Computed values

According to PBE0-D3(BJ)/SMD//B3LYP-D4 with no outer waters and a literature proton hydration energy, the reaction [Hf(OH)4(H2O)2] + NCS⁻ + H⁺ ⇌ [Hf(NCS)(OH)3(H2O)2] + H2O in aqueous solution (ligand, in any protonation state: thiocyanate) (remark: not checked against measurements, and ωB97M-V/SMD's mean absolute error on binding constants is 8.1 log units) has a log10 of the equilibrium constant at 25 °C of 11.9.
At the HSE06 at r²SCAN's lattice level, a F interstitial defect complexed with a H interstitial defect (F_{i}–H_{i}) in alpha-GaN (charge 0, Cs symmetry) shows a bond length H-N (at the defect) of 1.004 Å, a distance H···F (to the nearest acceptor that the defect's H faces) of 1.884 Å and a bond length F-H (at the defect) of 1.884 Å.
At the CCSD(T)//ωB97X-D3(BJ) level, the gas-phase dissociative ionization e⁻ + AlFCl2 → AlFCl + Cl⁺ + 2 e⁻ (remark: not checked against measurements) shows a thermochemical threshold energy at 0 K of 17.88 eV.
At the GGA-PBEsol level, polar Pca2₁ HfO2 containing Sr on 3.12% of cation sites together with compensating O-site vacancies on 1.56% of O sites ((111) film at +1% biaxial strain, one quasi-random Hf31SrO63 cell, uniform polarization reversal with the polar and spacer layers swapping roles) (remark: the same calculation in r2SCAN+rVV10 missed its lab check; another path to the same state is lower; real films switch at far lower fields) shows an intrinsic coercive field from the path's steepest slope (forward) of 14.0 MV/cm and an intrinsic coercive field from the path's steepest slope (backward) of 12.9 MV/cm.
According to optB86b-vdW on r²SCAN geometries, W substituting for Cu (WCu) in CuAl2 (I4/mcm, #140) (remark: not checked against measurements) has a solution energy (against bulk W and bulk Cu) of 1.67 eV.
According to transition-state theory with Eckart tunneling on ωB97M-V//ωB97X-D3(BJ), the gas-phase ligand exchange MoOCl3 + Si2H6 → MoH(O)Cl2 + SiH3SiH2Cl (remark: not checked against measurements) has a log10 of the reaction probability per collision (100 °C, high-pressure limit) of -13.2, a log10 of the reaction probability per collision (200 °C, high-pressure limit) of -11.6, a log10 of the reaction probability per collision (300 °C, high-pressure limit) of -10.5 and a log10 of the reaction probability per collision (400 °C, high-pressure limit) of -9.8.
According to r²SCAN molecular dynamics, the recoil ejection of SiCl from the surface of Cl-modified Si(100) (5.1 Cl atoms/nm² added to the clean p(2×2) buckled-dimer surface) (kick along the outward normal to the group SiCl as a whole, which has 3 Si-Si bonds to the surface and whose Si lies 1.94 Å below the highest atom, 1.18 nm² cell at 0 K, one trajectory after a recoil of 9.406 eV) has a force pulling the SiCl back (at 9.77 fs) of 3.40 eV/Å, a force pulling the SiCl back (at 20.33 fs) of 4.63 eV/Å, a force pulling the SiCl back (at 34.08 fs) of 3.52 eV/Å, a force pulling the SiCl back (at 48.19 fs) of 1.84 eV/Å, a force pulling the SiCl back (at 69.14 fs) of 1.60 eV/Å and a force pulling the SiCl back (at 91.56 fs) of 1.03 eV/Å.
According to HSE06 on r²SCAN geometries, a Ga atom (neighbours O at 1.86, 1.92, 1.92 and 1.94 Å; nearest metal Ga at 2.83 Å; 2.12 Å from the defect) at an O vacancy (charge +1; the missing O was bonded to 3 Ga and 1 Zn; nearest metals Ga at 1.7 Å, Ga at 2.1 Å, Ga at 2.1 Å, Zn at 2.7 Å and Ga at 3.5 Å) in amorphous gallium-zinc oxide (5:1 Ga:Zn) (remark: a learned potential made the glass; this form is never the stable one in HSE06) has a net s spin on the atom (in its PAW sphere) of 0.012 electrons, a net p spin on the atom (in its PAW sphere) of 0.037 electrons and a net d spin on the atom (in its PAW sphere) of 0.016 electrons.
At the LAK ΔSCF on r²SCAN geometries level, a Mo atom (bonded to 2 O at 2.10 to 2.28 Å, 1 N at 2.11 Å and 4 Mo at 2.77 to 3.27 Å; bonded to the added N; in the electrode's outer plane) at interstitial N (1.3 Å outside the electrode's outer plane) in a stack of amorphous Al2O3 between Mo(110) electrodes with 6.2 more O per nm² (remark: atoms' shifts narrowly missed their lab check; one small model of the interface; the stack has a lower, rebuilt form; includes a wider rearrangement of the stack) shows a core-level Mo 3d binding-energy shift (relative to the same atom without the defect) of 0.47 eV.
At the r²SCAN+rVV10 level, the removal of one surface atom as TiCl(g) on rearranged form of bare C54-TiSi2(001), after adsorbing 7.7 Cl per nm² (1.57 nm² cell) (remark: not checked against measurements; a rebuilt layer, which a real surface needn't reach; an upper bound) shows a removal energy (at the easiest site found, with any ligands taken from the surface) of 6.07 eV.
At the B3LYP-D4/C-PCM level, the first intermediate in the aqueous cleavage of the Si-N bond of Si(OH)3-N(SiH3)2 (a cluster model of silicon nitride) by F⁻ (3 further explicit waters, etchant at 1 mol/L, associative path; at this point: adduct) shows a Si-N distance (bond to the leaving group) of 1.764 Å, a Si-F distance (new bond) of 1.750 Å and an angle between the new bond and the bond to the leaving group of 90 degrees.
At the r²SCAN+rVV10 level, the band of the symmetric N-C stretch of CH3 bonded to N (mixed with the rock of CH3 bonded to N; one mode per cell) at the reacting site after the step Ge-H* + SiMe3(NMe2) → Ge-NMe2* + SiHMe3 on H-passivated Ge(100)-2×1 surface made up of H–Ge–Ge–H dimers (1.3 nm² cell) (remark: the product may have lower forms) shows a mean length of the stretching bonds of 1.453 Å, a Cartesian force constant between the bond's two atoms (along the bond) of 20.1 eV/Å² and a share of the named motion in the band of 55 %.
According to r²SCAN with HSE06 band edges, Cu on Li's site in ferroelectric LiNbO3 (R3c) (remark: such peaks were too low in GaN; this method missed its lab check on levels) has an emission peak if radiative (electron capture at charge +2) of 2.01 eV.
At the optB88-vdW//rev-vdW-DF2 level, the surface reaction CH3CHC(O)CHC(ads) + O(ads) → CH2CHC(O)CHC(ads) + OH(ads) on Ru(0001) (remark: the same calculation in rev-vdW-DF2 missed its lab check) shows an activation barrier from the separately adsorbed reactants of 1.42 eV.
According to LC-ωPBE-D3(BJ)/SMD//B3LYP-D4, the aqueous cleavage of the Si-H bond of Si(SiH3)3-H (a cluster model of silicon) by OH⁻ (3 further explicit waters, etchant at 1 mol/L, associative path) (remark: this method missed its lab check; the change with temperature is unreliable) has a log10 of the Eyring rate per bond in s⁻¹ (80 °C, 1 mol/L of etchant) of -0.3.
According to rev-vdW-DF2, gaseous Co(C14H20Si2) (C14H20Si2 has SMILES C[Si](C)(c1ccc[cH-]1)[Si](C)(C)[c-]1cccc1) (from the crystal with space group P21, 2 formula units per primitive cell) has a dipole moment of 0.26 D and a mean Co-C bond length of 2.090 Å.